First-principles data

[r²SCAN+rVV10] In₃AsTeSe₂ in No. 8: elastic shear modulus = 16.9 GPa, Young's modulus = 43.1 GPa, Poisson's ratio (μ) = 0.27, ρ = 5.39 g/cm^3, modulus of hydrostatic compression = 31.5 GPa, elastic anisotropy (universal index) = 1.1
[r²SCAN+rVV10] Sb₃SeS₃ in No. 2: elastic shear modulus = 9.5 GPa, Young's modulus = 24.0 GPa, Poisson's ratio (μ) = 0.26, ρ = 4.64 g/cm^3, modulus of hydrostatic compression = 16.0 GPa, elastic anisotropy (universal index) = 2.8
[r²SCAN] Ca₂MgRuO₆ in No. 14: elastic shear modulus = 74.5 GPa, Young's modulus = 192 GPa, Poisson's ratio (μ) = 0.28, ρ = 4.42 g/cm^3, modulus of hydrostatic compression = 148 GPa, elastic anisotropy (universal index) = 0.11
[r²SCAN] Nb₂NiP in No. 11: elastic shear modulus = 118 GPa, Young's modulus = 302 GPa, Poisson's ratio (μ) = 0.28, ρ = 7.91 g/cm^3, modulus of hydrostatic compression = 225 GPa, elastic anisotropy (universal index) = 0.22
[r²SCAN] Rh₆In₂Sn₃B₂ in No. 189: elastic shear modulus = 75.7 GPa, Young's modulus = 196 GPa, Poisson's ratio (μ) = 0.29, ρ = 9.64 g/cm^3, modulus of hydrostatic compression = 159 GPa, elastic anisotropy (universal index) = 0.25
[r²SCAN+rVV10] BaSrSiSe₄ in No. 11: elastic shear modulus = 16.2 GPa, Young's modulus = 41.6 GPa, Poisson's ratio (μ) = 0.28, ρ = 4.69 g/cm^3, modulus of hydrostatic compression = 30.8 GPa, elastic anisotropy (universal index) = 0.96
[r²SCAN] CoNi₂ in No. 12: elastic shear modulus = 95.8 GPa, Young's modulus = 251 GPa, Poisson's ratio (μ) = 0.31, ρ = 9.24 g/cm^3, modulus of hydrostatic compression = 222 GPa, elastic anisotropy (universal index) = 1.8
[r²SCAN] Sr2Ag4ZnSn3 in P-4m2: elastic shear modulus = 17.4 GPa, Young's modulus = 47.4 GPa, Poisson's ratio (μ) = 0.36, ρ = 6.96 g/cm^3, modulus of hydrostatic compression = 56.0 GPa, elastic anisotropy (universal index) = 0.65
[r²SCAN] Mg2Rh6N in Fm-3m: elastic shear modulus = 94.1 GPa, Young's modulus = 246 GPa, Poisson's ratio (μ) = 0.31, ρ = 9.32 g/cm^3, modulus of hydrostatic compression = 210 GPa, elastic anisotropy (universal index) = 0.32
[r²SCAN] BaMg₈Ag₄ in No. 139: elastic shear modulus = 15.4 GPa, Young's modulus = 41.8 GPa, Poisson's ratio (μ) = 0.35, ρ = 4.41 g/cm^3, modulus of hydrostatic compression = 48.0 GPa, elastic anisotropy (universal index) = 2.8
[r²SCAN] NaCuHfSe₃ in No. 62: elastic shear modulus = 18.5 GPa, Young's modulus = 47.9 GPa, Poisson's ratio (μ) = 0.29, ρ = 6.24 g/cm^3, modulus of hydrostatic compression = 35.0 GPa, elastic anisotropy (universal index) = 3.8
[r²SCAN] BeB₁₂C₂ in No. 166: elastic shear modulus = 180 GPa, Young's modulus = 428 GPa, Poisson's ratio (μ) = 0.19, ρ = 2.43 g/cm^3, modulus of hydrostatic compression = 228 GPa, elastic anisotropy (universal index) = 0.59